{"compound": "F_O defect in a-Ga-Zn-O (Ga/Zn = 5/1)", "system": "on a host O site, original nearest neighbours Ga (1.90 Å), Ga (1.92 Å), Zn (2.01 Å) and Zn (2.12 Å)", "method": "DFT (r2SCAN)", "remark": "a learned potential made the glass; not checked against measurements; one site in one model; includes a lasting rearrangement of the glass", "Fermi level, counted upwards from the conduction band minimum, at which the ion takes two electrons and parts into a neutral O vacancy and a distant ion (charge +1) [eV]": 0.61}
{"compound": "fluorine substituting for oxygen in amorphous InGaZnO₄ with a low density of 5.53 g/cm³", "system": "O site, original bond lengths 1.86 Å (Ga), 1.96 Å (Zn), 2.11 Å (In)", "method": "DD-PBE0", "remark": "a learned potential made the glass; not checked against measurements; one site in one model", "Fermi level, counted upwards from the conduction band minimum, at which the ion takes two electrons and parts into a neutral O vacancy and a distant ion (charge +1) [eV]": -0.03}